First-principles data

With HSE06+SOC, we obtain for p-type transport in LaIrSi-type BaPtAs a Seebeck coefficient at 600 K (doping 1e+18 per cm³) of 13 μV/K, a Seebeck coefficient at 600 K (doping 1e+19 per cm³) of 13 μV/K, a Seebeck coefficient at 600 K (doping 1e+20 per cm³) of 17 μV/K and a Seebeck coefficient at 600 K (doping 1e+21 per cm³) of 28 μV/K.

With r²SCAN, we obtain for syngenite K2Ca(SO4)2·H2O an isochoric specific heat at 298 K of 0.783 J/(g K).

With HSE06, we obtain for the O 1s XPS peak of cuprite (copper(I) oxide) a binding energy from the valence band top of 529.41 eV.

Calculations on conduction-band electrons in BaWN3 [C2/m, No. 12] with HSE06+SOC yield a highest power factor over relaxation time (300 K) of 12 ×10¹⁰ W/(m K² s), a highest power factor over relaxation time (600 K) of 18 ×10¹⁰ W/(m K² s) and a highest power factor over relaxation time (900 K) of 24 ×10¹⁰ W/(m K² s).

Calculations on conduction-band electrons in Cs2Te3 [Cmc2_1, No. 36] with r2SCAN+SOC (remark: The undoped crystal's own electrons and holes change the coefficient by 10 μV/K or more up to 10¹⁹ per cm³ at 900 K, and the second set's often at heavier doping and lower temperature too. Those values hang on the gap, and on giving electrons and holes the same relaxation time. r2SCAN usually makes a gap too narrow. HSE06 gives these bands a gap of 1.08 eV) yield a Seebeck coefficient at 600 K (doping 1e+18 per cm³) of -536 μV/K, a Seebeck coefficient at 600 K (doping 1e+19 per cm³) of -348 μV/K, a Seebeck coefficient at 600 K (doping 1e+20 per cm³) of -164 μV/K and a Seebeck coefficient at 600 K (doping 1e+21 per cm³) of -44 μV/K.

With r²SCAN, we obtain for Ba2AlRuO6 [Fm-3m] a highest phonon frequency of 727 cm-1, a mean phonon frequency of 326 cm-1, a Debye temperature of the mean phonon frequency of 625 K, a widest phonon gap of 50 cm-1, a zero point energy of 60.6 meV/atom and an isochoric specific heat at 298 K of 0.400 J/(g K).

With r²SCAN, we obtain for BaGe(AsO4)2 [C2/m, No. 12] a static permittivity of 10.0.

With r2SCAN+rVV10 and r2SCAN, we obtain for BaAg2GeSe3S [P1, No. 1] a largest longitudinal e of 0.19 C/m², a largest longitudinal d of 5.3 pC/N, a largest shear d of 11.3 pC/N, a size of hydrostatic d of 2.4 pC/N, a largest longitudinal g of 50.0 mV m/N and a largest thickness coupling k2 of 0.6 %.

With r²SCAN, we obtain for La4Ge3 [I-43d, No. 220] a rms displacement along one axis at 298 K (La) of 0.098 Å and a rms displacement along one axis at 298 K (Ge) of 0.102 Å.

Calculations on Mg2TiSiN4 [Pmn2_1, No. 31] (at 600 kelvin) with r²SCAN yield a cubic forces at classical thermal displacements percent of harmonic of 19, a four phonon percent of heat carrying phonons scattering of 5 and a tunnelling percent of conductivity of 3.

Calculations on La3Sn7 [Cmmm, No. 65] with r²SCAN yield a highest phonon energy of 20 meV.

Calculations on electrons in orthorhombic NaTaO3 [Pnma] with r2SCAN+SOC yield a highest power factor over relaxation time (300 K) of 23 ×10¹⁰ W/(m K² s), a highest power factor over relaxation time (600 K) of 60 ×10¹⁰ W/(m K² s) and a highest power factor over relaxation time (900 K) of 97 ×10¹⁰ W/(m K² s).

Calculations on NaBaBi [P-62m] with r²SCAN yield a refractive indices for light polarised (across c) of 3.071 and a refractive indices for light polarised (along c) of 3.114.

With r2SCAN+U and HSE06, we obtain for Ni2FeSbO6 [R3, No. 146] a strongest infrared line of 421 cm-1, a strongest infrared line's intensity of 1614 km/mol, a total infrared intensity of 7272 km/mol and a highest polar longitudinal frequency of 713 cm-1.

Calculations on CeSe2S [P2_1/m, No. 11] (at 300 kelvin) with r2SCAN+rVV10 yield a median free path (heat carriers) of 16 nm, a median speed (heat carriers) of 1.6 km/s and a median lifetime (heat carriers) of 9.7 ps.

With r2SCAN+SOC, we obtain for BiCuOSe (bismuth copper oxyselenide) [P4/nmm, No. 129] (remark: The undoped crystal's own electrons and holes change the coefficient by 10 μV/K or more up to 10¹⁸ per cm³ at 300 K, up to 10²⁰ at 600 K and up to 10²⁰ at 900 K, and the second set's often at heavier doping and lower temperature too. Those values, of which some even have their sign reversed, hang on the gap, and on giving electrons and holes the same relaxation time. r2SCAN usually makes a gap too narrow. HSE06 gives these bands a gap of 0.72 eV) a undoped conductivity over relaxation time (a, 300 K) of 0.054 ×10¹⁸ per Ω m s, a undoped conductivity over relaxation time (a, 600 K) of 1.3 ×10¹⁸ per Ω m s, a undoped conductivity over relaxation time (a, 900 K) of 4.6 ×10¹⁸ per Ω m s, a undoped conductivity over relaxation time (c, 300 K) of 0.022 ×10¹⁸ per Ω m s, a undoped conductivity over relaxation time (c, 600 K) of 0.35 ×10¹⁸ per Ω m s and a undoped conductivity over relaxation time (c, 900 K) of 0.90 ×10¹⁸ per Ω m s.

With r²SCAN, we obtain for ordered Cd0.75Zn0.25O [Pmn2_1, No. 31] (at 300 kelvin) a lattice thermal conductivity within one 100 nm grain (a) of 4.4 W/(m K), a lattice thermal conductivity within one 100 nm grain (b) of 3.9 W/(m K) and a lattice thermal conductivity within one 100 nm grain (c) of 5.8 W/(m K).

With HSE06+SOC, we obtain for BaIn [Cmcm, No. 63] a undoped Seebeck coefficient with scattering by density of states (300 K) of -10 μV/K, a undoped Seebeck coefficient with scattering by density of states (600 K) of 5 μV/K and a undoped Seebeck coefficient with scattering by density of states (900 K) of 14 μV/K.

Calculations on YBiO2S [P3m1, No. 156] with HSE06 yield an electronic permittivity of 6.25, a refractive index of 2.50, a birefringence of 0.012, a reflectance below the gap of 0.184 and an electronic polarisability of 13.3 Å³ per formula unit.

Calculations on the Sb 3d core level of stibioclaudetite (SbAsO3) [P21/c] (reference: antimony, in space group 166) with r²SCAN yield a binding energy from the valence band top of 528.51 eV, a binding energy shift of 0.31 eV, an initial state part of the shift of -1.48 eV and a screening part of the shift of 1.79 eV.

With r²SCAN, we obtain for Pd3Te4 [Fd-3m, No. 227] a phonon-limited resistivity at 300 K of 40.0 μΩ cm.

With r²SCAN, we obtain for BiZn2ScO6 [R3, No. 146] a mean longitudinal polar phonon of 62 meV.

With r²SCAN, we obtain for SrSnP [P4/nmm] a resistivity at 300 K (a) of 34 μΩ cm and a resistivity at 300 K (c) of 190 μΩ cm.

Calculations on 1:2 ordered perovskite barium cobalt tantalate (at 600 kelvin) with r2SCAN+U yield a lattice thermal conductivity within one 100 nm grain (a) of 2.7 W/(m K), a lattice thermal conductivity within one 100 nm grain (b) of 2.7 W/(m K) and a lattice thermal conductivity within one 100 nm grain (c) of 2.2 W/(m K).

Calculations on V3GaC [Cmcm, No. 63] with r²SCAN yield a rms displacement at 298 K (C, a) of 0.061 Å, a rms displacement at 298 K (C, b) of 0.068 Å and a rms displacement at 298 K (C, c) of 0.065 Å.

With r²SCAN, we obtain for Ca2ZnHfS5 [Cmc21] (at 300 K) a frequency below which heat is carried (50%) of 45 cm-1 and a frequency below which heat is carried (90%) of 146 cm-1.

With r²SCAN, we obtain for Ir3Ge7 [Im-3m, No. 229] a rms displacement along one axis at 0 K (Ir) of 0.026 Å and a rms displacement along one axis at 0 K (Ge) of 0.038 Å.

Calculations on CaMgF4 [C2/c] (at 600 K) with r²SCAN yield a frequency below which heat is carried (50%) of 86 cm-1 and a frequency below which heat is carried (90%) of 306 cm-1.

With r²SCAN, we obtain for MgInRhO4 [P4_122, No. 91] a rms displacement along one axis at 0 K (Mg) of 0.049 Å, a rms displacement along one axis at 0 K (In) of 0.033 Å, a rms displacement along one axis at 0 K (Rh) of 0.029 Å and a rms displacement along one axis at 0 K (O) of 0.052 Å.

Calculations on Bi2In2Se5 [P-3m1, No. 164] with HSE06+SOC yield a undoped carriers of each sign (300 K) of 3.7e+20 per cm³, a undoped carriers of each sign (600 K) of 4.3e+20 per cm³ and a undoped carriers of each sign (900 K) of 5.4e+20 per cm³.

With r2SCAN+U, we obtain for CaNi7O12 [Im-3, No. 204] an energy of formation of -1.14 eV/atom.

With r²SCAN, we obtain for Mg2HgCdS4 [I-42m] a refractive indices for light polarised (across c) of 2.250 and a refractive indices for light polarised (along c) of 2.219.